First-principles data

crystal	symmetry	system	method	remark	result
clean InAs(110)	-	etch step *InCl2 + Cl2(g) → *InCl2-Cl + Cl (on 1 As) (Cl2 splitting its Cl-Cl bond; once the site has reacted with 2 Cl2), in-plane supercell area: 1.57 nm2	r2SCAN+rVV10	the saddle covers only a later part of the step; the saddle may be that of another motion	Bader charge of the reacting In atom at the transition state 0.92 e; Bader charge of the reacting As atom at the transition state -0.49 e
bare monoclinic HfO2(001)	-	surface Hf atom (bonded to 6 O, and to O of the adsorbate; 1.0 Å below the adsorbate-free surface's top heavy atom) beside reacted Si(OEt)4 (split into C6H15O3Si (on Hf and O) and C2H5O (on Hf)), coverage 0.95 per nm²	r2SCAN ΔSCF on r2SCAN+rVV10 geometries	its lab check passed, but had no case like this; the surface is metastable, as it has a lower form; other products may be lower; less sure for a transition metal in a compound	core-level Hf 4f7/2 binding-energy shift (relative to the substrate's own line) -0.16 eV; initial-state part of the Hf 4f7/2 shift (relative to the substrate's own line) -0.27 eV; final-state (screening) part of the Hf 4f7/2 shift (relative to the substrate's own line) 0.11 eV
neighbouring Nb_W + O_Se defect pair in a free-standing 2H-WSe2 monolayer	-	-	dielectric-dependent range-separated hybrid r2SCAN	depends on the cell's size; a charge is only barely stable; such values missed their lab check	transition level above valence band (+1/0) 0.02 eV; transition level below conduction band (+1/0) 2.56 eV; transition level relative to the vacuum level (+1/0) -5.75 eV
S at the hcp Ru Σ7(0001) twist boundary	-	sitting substitutionally on Ru positions, solute excess counted as 2.26 solute atoms per nm²	LAK + Landauer transport	the same calculation in r2SCAN missed its lab check on pure metals' clean boundaries; the solute changed the boundary's structure; may not be converged	specific resistance added to the clean boundary's 0.027 fΩ m²; specific resistance 0.660 fΩ m²; mean electron reflection probability 52.8 %; Landauer conductance per area 0.7999 ×10¹⁵ S/m²
wurtzite ZnO with Be on 25% of the cation sites	-	(0001) film at 0% biaxial strain, one quasi-random Zn36Be12O48 cell, lowest unconstrained path found for polarization reversal in 48 formula units	DFT (PBEsol)	not checked against measurements	switching barrier 46.9 meV per formula unit
cubic carbon	No. 227	C-site Te at the (111) ISF, defect charge of 0	r2SCAN (VASP)	not checked against measurements; a lower structure may be missing	segregation energy (on the site nearest the fault plane, negative if bound) -1.119 eV; change in the fault energy per 1% of sites (estimated for a dilute random solution) -49.2 mJ/m²
reaction Al(C2H5)* → Al* + C2H5* on Al-terminated Al3Ti(110) precovered with 10.7 C per nm²	-	periodic surface cell of 1.4 square nanometres	optB88-vdW//rev-vdW-DF2	the same calculation in rev-vdW-DF2 missed its lab check on clean surfaces' barriers; the surface itself rearranges; the layer has a lower arrangement that the search missed; may include a further rebuilding of the surface	activation barrier from the adsorbed reactant 0.82 eV
solid Co(C7H9N)2(hfac)2 (C7H9N has SMILES CCc1ccncc1)	-	P21/c molecular crystal, primitive cell of 2 formula units, disorder represented by an ordered model	rev-vdW-DF2	-	mean Co-O bond length 2.023 Å; mean Co-N bond length 2.134 Å; shortest intermolecular O-H contact 2.43 Å; shortest intermolecular C-H contact 2.82 Å; shortest intermolecular F-H contact 2.53 Å
interstitial H near the interface of amorphous HfO2 on amorphous SiO2	-	3.4 Å into the amorphous SiO2 from interface 1, bonded to 1 O at charge +1, bonded to 1 Si at charge -1	HSE06 hybrid DFT	one site in one model; this method missed its lab check	effective correlation energy U (charge 0) -3.24 eV
MgO(100) with 2 Cl substituted for each O at 0.7 per nm², from the bare surface	-	recoil ejection of MgCl from the surface, 15.18 eV recoil along the outward surface normal applied to MgCl as a unit, bridging ligands included, 4 Mg-O and 3 Cl-Mg surface bonds, Mg 2.45 Å beneath the topmost atom, 1.41 nm² supercell, T = 0 K, single MD trajectory	r2SCAN molecular dynamics	-	gain in potential energy (at 68.51 fs) 9.11 eV; gain in potential energy (at 85.85 fs) 10.42 eV; gain in potential energy (at 106.07 fs) 11.48 eV; gain in potential energy (at 135.38 fs) 11.44 eV
trigonal lithium metaniobate	-	K atom occupying a Li lattice site, μ_i = μ_i(pure element) for every species	rev-vdW-DF2 with HSE06 band edges	not converged with the cell's size; not checked against measurements	formation energy with Fermi level in mid gap 1.93 eV; most stable charge with Fermi level in mid gap 0.00 e
O-site F in amorphous In-Ga mixed oxide ([In]:[Ga] = 3:1)	-	at an O site with original bond lengths of 1.84 and 1.88 Å (Ga–O) and 2.18 Å (In–O)	HSE06 (relaxed in HSE06)	a learned potential made the glass; not checked against measurements; one site in one model	Fermi level, counted upwards from the conduction band minimum, at which the ion takes two electrons and parts into a neutral O vacancy and a distant ion (charge +1) 0.82 eV